First-principles data

Mg2ZnO3 (P-3m1), -1.2% biaxial strain in the (0001) plane by r²SCAN → V/N 9.3 Å³ per atom
Ba₂TiSnO₆ (Fm-3m, cubic) by revPBE → V/N 14.2 Å³ per atom
InAl2As3 (P3m1) by PBEsol → ΔEf -0.33 eV per atom
γ'-MoC (P63/mmc), on the lattice of MoN by PBE → near-Fermi-level density of states (DOS, window half-width ≈ 0.2 eV) 0.328 states/eV per atom
AgMn₃Fe₂O₈ (R3m, rhombohedral), pressurized to 3 GPa by PBE → near-Fermi-level density of states (DOS, window half-width ≈ 0.4 eV) 0.561 states/eV per atom, spin polarization near the Fermi level -86.61 %, maximum spin magnetic moment on a single atom 3.798 μ_B
CsCl-type LaAg (Pm-3m) by r²SCAN → near-Fermi-level density of states (DOS, window half-width ≈ 0.2 eV) 0.850 states/eV per atom, average Fermi velocity 5.295 10⁵ m/s
TiTaC2 (P2/m), +0.75% uniaxial strain along [001] by r²SCAN → near-Fermi-level density of states (DOS, window half-width ≈ 0.4 eV) 0.272 states/eV per atom, total energy per atom referenced to zero strain 0.910 meV per atom, stress along the uniaxial loading direction (positive for tension) 3.694 GPa
SnW2MoS8 (P3m1), -2% uniaxial strain along [11-20] by PBE+D3(BJ) → V/N 18.2 Å³ per atom
KScO2 (R-3m), -3% uniaxial strain along [1-100] by PET-MAD-S 1.6 (machine-learned potential) (remark: without LO-TO splitting) → top zone-centre optical mode 529 1/cm
Nb₂Cr₂CN (P4mm, tetragonal) by r2SCAN+rVV10 → near-Fermi-level density of states (DOS, window half-width ≈ 0.2 eV) 0.414 states/eV per atom
Li₂SnF₆ (P-31m, trigonal), ε = +1% along [11-20], all other strain components zero by r²SCAN → static dielectric constant ε0 6.7
GeSnSe4, sheet by HSE06 → theoretical direct gap Eg,dir 0.992 eV
SrCu₂O₂ (I4₁/amd, tetragonal), biaxial ε∥ = +1.6%, (001) plane by PBE → out-of-plane strain normal to (001) -1.120 %
omega-Ta by SCAN → near-Fermi-level density of states (DOS, window half-width ≈ 0.2 eV) 0.952 states/eV per atom, average Fermi velocity 5.099 10⁵ m/s
TiSnSSe₃, 2D slab by PBE → lowest zone-centre optic mode frequency (negative when imaginary) 50.04 1/cm
PtNiGeSi (Pm, monoclinic), pressurized to 5 GPa by PBE → lattice constant a 5.420 angstrom, lattice parameter b 3.521 angstrom, unit-cell edge length c 5.921 angstrom, crystal density 10.42 g/cm^3, nearest-neighbor distance averaged over all atoms 2.364 angstrom, min. Ge–1NN distance 2.326 angstrom